| Crystal | System | Method | Remark | Result |
|---|---|---|---|---|
| gaseous Ir(C2H4)(CO)⁺ | singlet, cation of: carbonyl(ethylene)iridium | ωB97X-D3(BJ) | - | shortest Ir–C bond length (central atom to ligand) 1.806 Å; longest centre–ligand distance r$_{max}$(Ir–C) 2.076 Å; C-Ir-C2H4 angle 93 degrees |
| gaseous IrCp(CO)(PMe3)⁺ | doublet, cation of: carbonyl(cyclopentadienyl)(trimethylphosphine)iridium | ωB97X-D3(BJ) | - | shortest Ir–C bond length (central atom to ligand) 1.891 Å; longest centre–ligand distance r$_{max}$(Ir–C) 2.261 Å; d(Ir–P) 2.295 Å; angle between the Ir–C bond and the Ir–Cp centroid vector 133 deg; θ_C-Ir-P 93 deg; Cp(centroid)–Ir–P angle 131 deg |
| gaseous IrCp(CO)⁺ | doublet, cation of: carbonyl(cyclopentadienyl)iridium | ωB97X-D3(BJ) | - | shortest Ir–C bond length (central atom to ligand) 1.926 Å; longest centre–ligand distance r$_{max}$(Ir–C) 2.243 Å; angle between the Ir–C bond and the Ir–Cp centroid vector 133 deg |
| gaseous Ir(EtCp)2 | name: bis(ethylcyclopentadienyl)iridium | ωB97X-D3(BJ) | - | shortest Ir–C bond length (central atom to ligand) 2.179 Å; longest centre–ligand distance r$_{max}$(Ir–C) 2.437 Å; EtCp-Ir-EtCp angle 179 degrees |
| gaseous IrCp(CO)(thf) | thf: tetrahydrofuran | PBE0-D3(BJ) | - | d$_{min}$(Ir-C), central atom to ligand 1.806 Å; maximum centre–ligand Ir–C bond distance 2.303 Å; Ir-L bond length (L bound through O) 2.136 Å; central Ir atomic charge from intrinsic atomic orbitals 0.56 e; q(Ir) of the central atom from Bader analysis 0.51 e |
| gaseous IrMe3⁻ | doublet, anion of: trimethyliridium | ωB97X-D3(BJ) | - | shortest Ir–C bond length (central atom to ligand) 2.003 Å; longest centre–ligand distance r$_{max}$(Ir–C) 2.109 Å; C-Ir-C bond angle (min.) 94 deg; largest carbon–iridium–carbon bond angle 155 deg |
| gaseous Ir(C5Me5)(C2H4)2⁺ | doublet, cation of: bis(ethylene)(pentamethylcyclopentadienyl)iridium | ωB97X-D3(BJ) | - | shortest Ir–C bond length (central atom to ligand) 2.166 Å; longest centre–ligand distance r$_{max}$(Ir–C) 2.238 Å; C2H4-Ir-C2H4 angle 94 degrees; smallest C2H4-Ir-C5Me5 angle 130 degrees; largest C2H4-Ir-C5Me5 angle 132 degrees |
| gaseous Ir(MeCp)(cod)⁺ | doublet, cation of: (1,5-cyclooctadiene)(methylcyclopentadienyl)iridium | ωB97X-D3(BJ) | - | shortest Ir–C bond length (central atom to ligand) 2.169 Å; longest centre–ligand distance r$_{max}$(Ir–C) 2.260 Å; MeCp-Ir-cod angle 163 degrees |
| gaseous Ir(EtCp)(cod)⁺ | doublet, cation of: (1,5-cyclooctadiene)(ethylcyclopentadienyl)iridium | ωB97X-D3(BJ) | - | shortest Ir–C bond length (central atom to ligand) 2.162 Å; longest centre–ligand distance r$_{max}$(Ir–C) 2.239 Å; EtCp-Ir-cod angle 164 degrees |
| gaseous Ir(MeCp)(C4H6)⁻ | doublet, rearranged, anion of: (butadiene)(methylcyclopentadienyl)iridium | ωB97X-D3(BJ) | the ion is at best metastable | d$_{min}$(Ir–C) 2.064 Å |
| gaseous IrCp(CO)(NCMe)⁻ | doublet, in loosely held pieces, anion of: (acetonitrile)(carbonyl)(cyclopentadienyl)iridium | ωB97X-D3(BJ) | - | d$_{min}$(Ir–C) 1.799 Å; d(Ir–N) 5.897 Å |
| gaseous IrCp(chd) | name: (1,3-cyclohexadiene)(cyclopentadienyl)iridium | ωB97X-D3(BJ) | - | shortest Ir–C bond length (central atom to ligand) 2.106 Å; longest centre–ligand distance r$_{max}$(Ir–C) 2.268 Å; Cp-Ir-chd angle 175 degrees |
| gaseous IrCp | name: (cyclopentadienyl)iridium | ωB97X-D3(BJ) | - | shortest Ir–C bond length (central atom to ligand) 2.121 Å; longest centre–ligand distance r$_{max}$(Ir–C) 2.330 Å |
| gaseous Ir(C5Me5) | name: (pentamethylcyclopentadienyl)iridium | ωB97X-D3(BJ) | a ground state's spin is unsure | shortest Ir–C bond length (central atom to ligand) 2.092 Å; longest centre–ligand distance r$_{max}$(Ir–C) 2.308 Å |
| gaseous IrCp(CO)(NH3)⁻ | doublet, in loosely held pieces, anion of: ammine(carbonyl)(cyclopentadienyl)iridium | ωB97X-D3(BJ) | - | d$_{min}$(Ir–C) 1.801 Å; d(Ir–N) 3.727 Å |
| gaseous Ir(allyl)(CO)2 | name: (allyl)dicarbonyliridium | ωB97X-D3(BJ) | - | shortest Ir–C bond length (central atom to ligand) 1.883 Å; longest centre–ligand distance r$_{max}$(Ir–C) 2.192 Å; C–Ir–C angle 96 deg; C-Ir-allyl angle 132 degrees |